Calculated properties

Mo2Ru4CuAl (R-3m), (11-20)-oriented surface, slab thickness = 10.6 Å
functional: DFT-LDA
DOS within ~0.2 eV of EF: 0.601 states/eV per atom

Sc6SiS5 (C2/m), (010)-oriented surface, slab thickness = 5.5 Å
functional: HSE06 hybrid DFT
WF: 2.7 eV

CaAuInGa (C2/m), (110)-oriented surface, slab thickness = 8.2 Å
functional: DFT-LDA
remark: doubtful: it includes the strain energy of another functional's geometry
surface energy γ: 1.1 J/m^2

Ta3NbC2N2 (P-6m2), neutral C vacancy, 32-atom cell, from the pure elements
functional: r2SCAN+SOC
remark: doubtful: it includes the strain energy of another functional's geometry
defect formation energy: 1.5 eV